First-principles data

tetragonal TiNiAl$_5$ (P4/mmm, No. 123) by r²SCAN -> cell volume per atom 15.2 Å³ per atom
RbK2I3 (P-3m1), neutral I vacancy (next to 3 K and 3 Rb), 24-atom cell by GGA-PBEsol (remark: doubtful: the moment doesn't fit the electron count, so bands are partly filled on this k-mesh) -> total magnetic moment per cell 0.900 μ_B, largest local magnetic moment (spin contribution) 0.008 μ_B